{"compound": "β-Si3N4(0001) with 6.0 NH2 and 6.0 NH per nm²", "system": "band of the wag of NH2 bonded to Hf and Si (mixed with the rock of NH2 bonded to Si; the 3rd highest in wavenumber of 4 such; one mode per cell) at the reacting site after the step N-H* + HfBr4 → N-HfBr3* + HBr, 1.5 nm² cell", "method": "PBEsol", "remark": "not checked against measurements; the product may have lower forms", "infrared intensity (per cell, field normal to the surface) [km/mol]": 55}
{"compound": "α-AlF3(01-12) at its sixfold site", "system": "ligand transfer F* + Al(C2H5)3 → C2H5* + AlF(C2H5)2, which hands C2H5 to a top Al atom (originally bonded to 6 F), 1.92 nm² cell", "method": "r2SCAN+rVV10", "remark": "the product has a lower form", "length of the new C-Al bond in the product [Å]": 1.96}
{"compound": "F⁻ attack on the germanium model cluster Ge(GeH₃)(OH)₂-GeH₃ with Ge–Ge bond rupture in aqueous solution", "system": "no additional explicit waters, 1 M etchant, associative pathway", "method": "ωB97M-V/C-PCM//B3LYP-D4", "remark": "this method missed its lab check; with so few waters the separated reactants lie too high, so the etchant seems too reactive", "Gibbs energy of the product complex relative to the separated reactants (25 °C) [kJ/mol]": -1.1}
{"compound": "Sb₂Te₃", "system": "Te primary knock-on atom (PKA), tetradymite structure, primary knock-on atom coordinated by 3 Sb, 140-atom simulation cell at 0 K with the r2SCAN+rVV10 lattice, Miller-Bravais recoil direction [0.93 -1 0.07 0.06], 19° from the nearest bond direction, straight-line path passing 1.0 Å from the Sb atom 2.8 Å ahead, single 18.8 eV recoil event", "method": "r2SCAN molecular dynamics", "kinetic energy of the struck atom (at 886.4 fs) [eV]": 0.08}